Computed values

As measured, CuGaSe2 (I-42d) has a band gap of 1.6 eV.
Q: What does DFT-r2SCAN give for chalcopyrite CuGaSe$_2$ (space group I$\bar{4}$2d)?
A: The theoretical E$_{gap}$ is 0.54 eV.

Task: estimate the DFT-HSE06 result for rhombohedral K$_2$Pb(CO$_3$)$_2$ (space group R$\bar{3}$m).
Answer: theoretical E$_{gap}$ 4.58 eV

Measurements on Ag2S (P21/c) find a band gap of 1.1 eV.
Task: estimate the r2SCAN+rVV10 result for cubic Ag$_2$S (space group Fd$\bar{3}$m).
Answer: theoretical E$_{gap}$ 0.00 eV

Q: What does DFT-HSE06 give for MnO3Cl (space group Cmc21)?
A: The theoretical E$_{gap}$ is 2.97 eV.